Ba6Te3SeI2 in C2/m by r²SCAN+rVV10 => N(EF) with SOC 0.35 per eV per atom
orthorhombic TiPt4Zn3 in Pmma, no. 51 by r²SCAN => N(EF) with SOC 0.28 per eV per atom, cohesive energy Ec including the spin-orbit interaction 4.44 eV/atom
rhombohedral Pd3PtAl3Ge in R3, no. 146 by r²SCAN => N(EF) with SOC 0.23 per eV per atom
orthorhombic Mg3PtIn in Pmmn, no. 59 by r²SCAN => N(EF) with SOC 0.33 per eV per atom
tetragonal Y2Al2Sn in P4/mbm, no. 127 by r²SCAN => N(EF) with SOC 0.32 per eV per atom
hexagonal ordered Sc2Sn0.5Si0.5C in P-6m2, no. 187 by r²SCAN => N(EF) with SOC 0.20 per eV per atom
orthorhombic ScInSn in Cmcm, no. 63 by r²SCAN => N(EF) with SOC 0.52 per eV per atom
hexagonal Zr6FeSb2 in P-62m, no. 189 by r²SCAN => N(EF) with SOC 0.64 per eV per atom
SrAu2Si in Cmcm by r²SCAN => N(EF) with SOC 0.32 per eV per atom
trigonal Y3Bi2Sb in P-3m1, no. 164 by r²SCAN+rVV10 => N(EF) with SOC 0.14 per eV per atom
BaPd2Sn2 in P21/m by r²SCAN => N(EF) with SOC 0.50 per eV per atom
monoclinic Cs3UNp2S6 in C2/m, no. 12 by r²SCAN+rVV10 => N(EF) with SOC 0.18 per eV per atom
monoclinic Pd5Au2 in C2/c, no. 15 by r²SCAN => N(EF) with SOC 1.21 per eV per atom
trigonal HfTiNb in P-3m1, no. 164 by r²SCAN => N(EF) with SOC 0.98 per eV per atom, cohesive energy Ec including the spin-orbit interaction 5.62 eV/atom
rhombohedral YPt4Zn2Al in R-3m, no. 166 by r²SCAN => N(EF) with SOC 0.38 per eV per atom, cohesive energy Ec including the spin-orbit interaction 4.77 eV/atom
Nb4WIr5 in P4/mmm by r²SCAN => N(EF) with SOC 0.75 per eV per atom, cohesive energy Ec including the spin-orbit interaction 7.02 eV/atom
TlAuS in Pmma by r²SCAN+rVV10 => N(EF) with SOC 0.01 per eV per atom
Hf4CS5 in C2/m by r²SCAN => N(EF) with SOC 0.30 per eV per atom, cohesive energy Ec including the spin-orbit interaction 6.27 eV/atom
hexagonal Y6PtSb2 in P-62m, no. 189 by r²SCAN+rVV10 => N(EF) with SOC 0.58 per eV per atom
monoclinic Hf2Ga2Al3 in C2/m, no. 12 by r²SCAN => N(EF) with SOC 0.25 per eV per atom
tetragonal Hf4PdAu in P4/mmm, no. 123 by r²SCAN => N(EF) with SOC 0.63 per eV per atom
ThPtSi in I41md by r²SCAN => N(EF) with SOC 0.71 per eV per atom
trigonal Sr3CrSb2O9 in P-3m1, no. 164 by r²SCAN+U => N(EF) with SOC 0.07 per eV per atom
orthorhombic Sr3Zn6Sn5 in Pmmn, no. 59 by r²SCAN => N(EF) with SOC 0.35 per eV per atom